Calculated properties

formula & symmetry & system & method & result \\
\hline
SrCaO2 & P4/mmm & - & GW (G0W0 from PBE) & calculated band gap 5.20 eV \\
alpha-quartz silica & P3$_{1}$21, No. 152 & +2% isotropic strain within the (0001) plane & BKS (force field) & E$_{strain}$ 2.890 meV/atom; average in-plane stress (σ$_{xx}$ + σ$_{yy}$)/2 (tensile > 0) 1.766 GPa \\
La$_{2}$O$_{2}$Se (lanthanum oxyselenide) & P$\bar{3}$m1, No. 164 & under uniaxial strain of +0.75% in the [0001] direction & HSE06@PBE & calculated band gap 3.46 eV \\
Au2Al3Ga & Pn-3m & - & PET-OMAD-S (machine-learned potential) & v$_{t}$ (polycrystal) 1.859 km s⁻¹; elastic Debye temperature θ$_{D}$ 237.2 K \\
Ge$_{2}$SiC & P$\bar{4}$m2, No. 115 & -3% isotropic strain within the (001) plane & r²SCAN+rVV10 & cell volume per atom 15.8 Å³/atom \\
T2-MgAl$_{2}$C$_{2}$ & - & - & r2SCAN & harmonic average of the effective mass of holes over crystal directions 0.601 mₑ \\
A15 Nb$_{3}$Si & - & - & LDA & DOS near E$_{F}$ (about ±0.2 eV) 1.256 states/eV per atom \\
LiNiBC & P4/nmm & - & PBEsol & DOS near E$_{F}$ (about ±0.2 eV) 0.647 states/eV per atom \\
α-molybdenum diboride & P6/mmm, No. 191 & - & PBEsol & direction-averaged resistivity scaling figure of merit (ρ$_{0λ}$) 5.112 10⁻¹⁶ Ω m²; product of resistivity and electron mean free path in the ab plane 5.495 10⁻¹⁶ Ω m²; bulk resistivity × MFP, c direction 4.486 10⁻¹⁶ Ω m²; ν (Hill average) 0.268; polycrystalline longitudinal sound velocity 8.580 km s⁻¹; v$_{t}$ (polycrystal) 4.834 km s⁻¹ \\
In2AlN3 & I-4m2 & - & r2SCAN & cell volume per atom 13.7 Å³/atom \\
TiTaGe$_{2}$ & P4/mmm, No. 123 & - & PBEsol & cell volume per atom 15.8 Å³/atom \\
B$_{2}$NP & P$\bar{4}$m2, No. 115 & ε = +1% along [001], all other strain components zero & r2SCAN & average distance from each atom to its closest neighbor 1.743 Å; minimum distance from N to its nearest neighbors 1.693 Å; distance from N to its farthest first-shell neighbor 1.693 Å \\